Cr3HfN2Zn2 (space group Cm) / DFT-r2SCAN / DOS within ~0.4 eV of E_F 0.440 states/eV per atom / spin polarisation in the vicinity of the Fermi level 0.03 % / maximum site-projected spin moment 2.418 Bohr magnetons / mixing energy relative to Cr2ZnN and Hf2ZnN in the P63/mmc structure -104.5 meV/atom
ordered Ge0.75Si0.25C (space group Pm), neutral Va_C (site 1 of 4), cell size N_atoms = 32 / DFT-r2SCAN / DOS within ~0.4 eV of E_F 0.260 states/eV per atom
Fe2GaZn (space group P4/mmm) / DFT-r2SCAN / DOS within ~0.4 eV of E_F 0.520 states/eV per atom / spin polarisation in the vicinity of the Fermi level -35.11 % / maximum site-projected spin moment 2.734 Bohr magnetons
In3Ni2 (space group P-3m1), Cu_Ni, on 1 of 12 sublattice sites / DFT-HSE06 / DOS within ~0.4 eV of E_F 0.258 states/eV per atom
AlAs4Ga5N2 (space group Cm), Bi_As (site 4 of 4), on 1 of 12 sublattice sites / DFT-HSE06 / DOS within ~0.4 eV of E_F 0.024 states/eV per atom
In4LaPd (space group P2_1/m), Cd_In (6-fold site), on 1 of 16 sublattice sites / rev-vdW-DF2 / DOS within ~0.4 eV of E_F 0.364 states/eV per atom
Au5Ga2Sn2 (space group P-1) / DFT-PBEsol / DOS within ~0.4 eV of E_F 0.330 states/eV per atom / G_H 23.65 GPa / E_Hill 65.67 GPa / Poisson's ratio (Hill) 0.388 / longitudinal sound velocity v_l (polycrystalline) 3.184 km s⁻¹ / S-wave velocity of the polycrystalline material 1.361 km s⁻¹
Al2CoFeMn2 (space group P4mm) / DFT (LDA) / DOS within ~0.4 eV of E_F 0.837 states/eV per atom / spin polarisation in the vicinity of the Fermi level -0.99 % / maximum site-projected spin moment 1.902 Bohr magnetons
FeNiPt2 (space group P4/mmm), Ge_Ni, on 1 of 8 sublattice sites / DFT-r2SCAN / DOS within ~0.4 eV of E_F 0.699 states/eV per atom / spin polarisation in the vicinity of the Fermi level -62.52 % / net spin magnetic moment per cell 39.59 Bohr magnetons / maximum site-projected spin moment 3.451 Bohr magnetons
In2Pt9W (space group P4/mmm), neutral Pt_In, cell size N_atoms = 24 / DFT-HSE06 / DOS within ~0.4 eV of E_F 0.455 states/eV per atom
Pd6Sb4Y (space group P-6m2), neutral Va_Sb (6-fold site), cell size N_atoms = 33 / r2SCAN+D3(BJ) / DOS within ~0.4 eV of E_F 0.458 states/eV per atom
Au4Ba3La (space group P4/mmm), neutral Au_La, cell size N_atoms = 32 / MS1 / DOS within ~0.4 eV of E_F 0.718 states/eV per atom
A15 SnTa3, Bi_Ta, on 1 of 24 sublattice sites / HISS / DOS within ~0.4 eV of E_F 0.483 states/eV per atom
Pt2Te3 (space group R-3m), Cd_Pt (next to 3 Pt and 3 Te), on 1 of 16 sublattice sites / optB88-vdW / DOS within ~0.4 eV of E_F 0.353 states/eV per atom
ordered GaSb0.75As0.25 (space group Cm) / DFT-PBEsol / DOS within ~0.4 eV of E_F 0.055 states/eV per atom / mixing energy relative to GaAs and GaSb in the P63mc structure 22.87 meV/atom
CMo2Si (space group P-6m2), vanadium substitutional on Mo, on 1 of 18 sublattice sites / DFT-r2SCAN / DOS within ~0.4 eV of E_F 0.507 states/eV per atom